When the reaction Zr* + PMe3(g) → Zr(PMe3)* at a top Zr atom (originally bonded to 6 F; already out on the surface, 6.4 Å from its lattice site) on surface-fluorinated monoclinic ZrO$_{2}$($\bar{1}$11) (F coverage: 18.0 atoms/nm²) (rebuilt surface, 1.33 nm² simulation cell) is calculated with r2SCAN+rVV10 (remark: not checked against measurements; a state may be metastable; the surface has many rebuilt forms, and lower ones may exist; the surface is metastable, as it has a lower form), the reaction energy of the ligand's uptake is -1.67 eV.
We ran rev-vdW-DF2//r2SCAN+rVV10 on the reaction Al(OH)* + F* + H2O(g) → Al(OH)2* + HF(g) at a top Al atom (originally bonded to 5 F) on (01$\bar{1}$2) surface of α-AlF$_{3}$ at its pentacoordinate site (in-plane supercell area: 1.92 nm2) (remark: not checked against measurements) and found that its reaction energy of the ligand's uptake is 0.20 eV.
We ran rev-vdW-DF2//r2SCAN+rVV10 on the reaction Al(acac)* + F* + Hacac(g) → Al(acac)2* + HF(g) at a top Al atom (originally bonded to 3 F and 3 O) on surface-fluorinated α-Al$_{2}$O$_{3}$(0001), 10.2 F nm⁻² (rebuilt surface, 1.37 nm² simulation cell) (remark: not checked against measurements; crowded by its periodic images; the surface has many rebuilt forms, and lower ones may exist) and found that its reaction energy of the ligand's uptake is -0.33 eV.
When the reaction HfI* + F* + SiI4(g) → HfI2* + SiFI3(g) at the added Hf atom (originally bonded to 6 F) on HfF$_{4}$(100) with a single extra HfF$_{4}$ formula unit (in-plane supercell area: 1.52 nm2) is calculated with RPBE//r2SCAN+rVV10 (remark: not checked against measurements), the reaction energy of the ligand's uptake is 0.06 eV.
When the reaction GaBr* + F* + SiBr4(g) → GaBr2* + SiFBr3(g) at a top Ga atom (originally bonded to 5 F) on fivefold site on the (01$\bar{1}$2) surface of GaF$_{3}$ (in-plane supercell area: 2.01 nm2) is calculated with rev-vdW-DF2//r2SCAN+rVV10 (remark: not checked against measurements; a state may be metastable), the reaction energy of the ligand's uptake is -0.34 eV.
We ran HSE06-D3(BJ)//r2SCAN+rVV10 on the reaction Zr(OCH3)2* + F* + CH3OH(g) → Zr(OCH3)3* + HF(g) at a top Zr atom (originally bonded to 6 F) on ZrF$_{4}$ (amorphous) (in-plane supercell area: 1.39 nm2) (remark: not checked against measurements; a state may be metastable; one site of one small amorphous model) and found that its reaction energy of the ligand's uptake is 0.30 eV.
We ran r2SCAN+rVV10 on the reaction Sn* + THF(g) → Sn(THF)* at a top Sn atom (originally bonded to 6 F) on SnF$_{4}$ (001) (in-plane supercell area: 1.65 nm2) (remark: not checked against measurements) and found that its reaction energy of the ligand's uptake is -1.45 eV.
We ran RPBE//r2SCAN+rVV10 on the reaction Ni(OCH3)* + F* + CH3OH(g) → Ni(OCH3)2* + HF(g) at a top Ni atom (originally bonded to 5 F) on NiF2(110) (1.20 nm² cell) (remark: not checked against measurements) and found that its reaction energy of the ligand's uptake is 0.55 eV.
We ran r2SCAN+rVV10 on the reaction Ga* + F* + HBr(g) → GaBr* + HF(g) at a top Ga atom (originally bonded to 3 N and 3 F) on GaN(0001), with three F for every four top Ga atoms (1.40 nm² cell) (remark: not checked against measurements; the polar slab has an unscreened field) and found that its reaction energy of the ligand's uptake is -0.69 eV.
We ran RPBE//r2SCAN+rVV10 on the reaction Sc(N2H4)* + N2H4(g) → Sc(N2H4)2* at a top Sc atom (originally bonded to 5 F) on ScF3(100) at its fivefold site (1.62 nm² cell) (remark: not checked against measurements; a state may be metastable; includes a rearrangement of the surface) and found that its reaction energy of the ligand's uptake is -0.02 eV.
We ran RPBE//r2SCAN+rVV10 on the reaction Sn(dmae)2* + F* + Hdmae(g) → Sn(dmae)3* + HF(g) (dmae = 2-dimethylaminoethoxide) at a top Sn atom (originally bonded to 5 O and 1 F) on fluorinated rutile SnO$_{2}$ (110) facet with 9.3 × 10¹⁴ F atoms/cm² (in-plane supercell area: 1.29 nm2) (remark: not checked against measurements; a ligand is more a radical than an anion; a state may be metastable; crowded by its periodic images; its electronic state is in doubt; sensitive to the slab's thickness) and found that its reaction energy of the ligand's uptake is 0.45 eV.
When the reaction Zn* + F* + Hhfac(g) → Zn(hfac)* + HF(g) at a top Zn atom (originally bonded to 5 F) on ZnF$_{2}$ (101) (in-plane supercell area: 1.32 nm2) is calculated with RPBE//r2SCAN+rVV10 (remark: not checked against measurements), the reaction energy of the ligand's uptake is 0.48 eV.
We ran ωB97M-V//r2SCAN+rVV10 on the reaction Hf(acac)* + F* + Hacac(g) → Hf(acac)2* + HF(g) at a top Hf atom (originally bonded to 6 F) on amorphous HfOF2 (1.39 nm² cell) (remark: not checked against measurements; a state may be metastable; one site of one small amorphous model) and found that its reaction energy of the ligand's uptake is -0.50 eV.